crystal & system & functional & remark & result \\
\hline
the reaction Si(CH3)2* → SiCH3* + CH3* on Ni(111) & - & RPBE//rev-vdW-DF2 & - & activation barrier from the adsorbed reactant 0.63 eV \\
*CH$_{3}$CHCH$_{2}$ → *CH$_{3}$CHCH + *H over Ru(10$\bar{1}$5) & - & r2SCAN+rVV10//rev-vdW-DF2 & the same calculation in rev-vdW-DF2 missed its lab check & activation barrier from the adsorbed reactant 0.57 eV; energy of the transition state relative to the gas-phase reactant -1.52 eV \\
cleavage of the acetylacetonate ligand from adsorbed Al(C$_{2}$H$_{5}$)(acac) on Al/Co-terminated CoAl(110) (both fragments remaining adsorbed) & acac: acetylacetonate & optB88-vdW//rev-vdW-DF2 & the same calculation in rev-vdW-DF2 missed its lab check; the program warned about an electronic state; the saddle has no imaginary mode on a rigid slab; DFT didn't follow the whole path & activation barrier from the adsorbed reactant 0.87 eV \\
ring-to-chain isomerization of adsorbed C6 on Mo(321) & chain-C6: a chain of bare carbon atoms, ring-C6: a ring of bare carbon atoms & optB88-vdW//rev-vdW-DF2 & the same calculation in rev-vdW-DF2 missed its lab check & activation barrier from the adsorbed reactant 0.42 eV \\
reaction CH2C(C)CH* → CH2CC* + CH* on Al-terminated RuAl(100) precovered with 1.9 tmm per nm² & 1.07 nm² cell, tmm: trimethylenemethane & rev-vdW-DF2 & this method missed its lab check on clean surfaces' barriers; the barrier may be far too high, as the path may not begin at the reactant's lowest pose & activation barrier from the adsorbed reactant 1.37 eV; reverse activation barrier from the separately adsorbed products 1.12 eV; energy of the transition state less that on the clean surface, both relative to the gas 0.07 eV \\
loss of one I atom from adsorbed AlH$_{3}$I to the surface, forming AlH$_{3}$* and I*, on Al-terminated Al$_{3}$Ta(110) & - & r2SCAN+rVV10//rev-vdW-DF2 & the same calculation in rev-vdW-DF2 missed its lab check & activation barrier from the adsorbed reactant 0.16 eV \\
reaction N2H4* → 2 NH2* on Mo/N-terminated β-Mo2N(001) & - & rev-vdW-DF2 & this method missed its lab check & activation barrier from the adsorbed reactant 0.25 eV; energy of the transition state relative to the gas-phase reactant -1.56 eV \\
the reaction BH2F* → BHF* + H* on W(110) & - & RPBE//rev-vdW-DF2 & - & activation barrier from the adsorbed reactant 0.01 eV; energy of the transition state relative to the gas-phase reactant -1.69 eV \\
elementary step *SiI$_{2}$ → *SiI + *I on the Ni/Si-terminated (010) facet of NiSi in the cell setting with b < a < c & - & r2SCAN+rVV10//rev-vdW-DF2 & the same calculation in rev-vdW-DF2 missed its lab check & activation barrier from the adsorbed reactant 0.27 eV; energy of the transition state relative to the gas-phase reactant -3.33 eV \\
*CH$_{3}$CHCH$_{2}$ → *CH$_{3}$CHCH + *H over Cu(111) & - & rev-vdW-DF2 & this method missed its lab check & activation barrier from the adsorbed reactant 1.33 eV; energy of the transition state relative to the gas-phase reactant 0.90 eV \\
the reaction Rh(acac)(CO)2* → Rh(acac)(CO)* + CO* on Rh(111) precovered with 10.2 Si per nm² & 1.57 nm² cell, acac: acetylacetonate & r2SCAN+rVV10//rev-vdW-DF2 & the same calculation in rev-vdW-DF2 missed its lab check on clean surfaces' barriers; the slab's lower magnetic state isn't used & activation barrier from the adsorbed reactant 0.88 eV; energy of the transition state relative to the gas-phase reactant -2.81 eV \\
reaction Ta(Cp)* → Ta(cyclo[CCHCHCHCH])* + H* on N-terminated ε-TaN(10-11) & - & optB88-vdW//rev-vdW-DF2 & the same calculation in rev-vdW-DF2 missed its lab check & activation barrier from the adsorbed reactant 0.68 eV \\
the reaction Hf(NH)I3* → Hf(HI)NI2* on Hf/N-terminated HfN(100) & - & rev-vdW-DF2 & this method missed its lab check; the program warned about an electronic state & activation barrier from the adsorbed reactant 3.25 eV \\
CHCHC(ads) → C$_{2}$H$_{2}$(ads) + C(ads) on Pt(111) & - & RPBE//rev-vdW-DF2 & - & activation barrier from the adsorbed reactant 1.30 eV \\
the reaction CH3CCH* → CH2CCH* + H* on Si-terminated hexagonal MoSi2(10-11) & - & optB88-vdW//rev-vdW-DF2 & the same calculation in rev-vdW-DF2 missed its lab check & activation barrier from the adsorbed reactant 0.68 eV; energy of the transition state relative to the gas-phase reactant -1.88 eV \\
SiClCH3* dissociation to CH3* + SiCl* on Mo3Si(110)-Si & - & RPBE//rev-vdW-DF2 & - & activation barrier from the adsorbed reactant 1.25 eV \\
elementary step AlH$_{2}$* + * → AlH* + H* on θ-CuAl$_{2}$(001) with Al termination & - & r2SCAN+rVV10//rev-vdW-DF2 & the same calculation in rev-vdW-DF2 missed its lab check; the saddle is mainly another motion than the bond's breaking & activation barrier from the adsorbed reactant 0.52 eV \\
surface reaction SiClCH3(a) → CH3(a) + SiCl(a) over Si-terminated PtSi(011) (axes b < a < c) & - & RPBE//rev-vdW-DF2 & - & activation barrier from the adsorbed reactant 1.06 eV \\
the reaction Si3H8* → SiH3SiH2* + SiH3* on Si-terminated C54-TiSi2(111) & - & optB88-vdW//rev-vdW-DF2 & the same calculation in rev-vdW-DF2 missed its lab check; an earlier saddle may be higher; it probably has a faster way to split & activation barrier from the adsorbed reactant 0.31 eV; energy of the transition state relative to the gas-phase reactant -0.39 eV \\
*NH$_{2}$ → *NH + *H on the Al/Ir-terminated IrAl(110) facet & - & rev-vdW-DF2 & this method missed its lab check & activation barrier from the adsorbed reactant 1.00 eV \\
*AlH$_{3}$Cl → *AlH$_{2}$Cl + *H on the Al/Ni-terminated NiAl(110) facet & - & RPBE//rev-vdW-DF2 & - & activation barrier from the adsorbed reactant 0.05 eV \\
surface reaction cyclo[C(CH$_{2}$CH$_{3}$)(SiH$_{2}$)CHCHCHCH](ads) → EtCp(ads) + SiH$_{2}$(ads) on Si-terminated IrSi(011) (b < a < c setting) & - & RPBE//rev-vdW-DF2 & - & activation barrier from the adsorbed reactant 1.05 eV \\
CCHCHC(ads) → CHCHC(ads) + C(ads) on Ir(211) & - & r2SCAN+rVV10//rev-vdW-DF2 & the same calculation in rev-vdW-DF2 missed its lab check; a much lower path may exist & activation barrier from the adsorbed reactant 1.11 eV \\
SiHF* dissociation to SiH* + F* over the Ru/Si-terminated CsCl-type RuSi(110) slab & - & RPBE//rev-vdW-DF2 & the saddle has no imaginary mode on a rigid slab & activation barrier from the adsorbed reactant 0.79 eV \\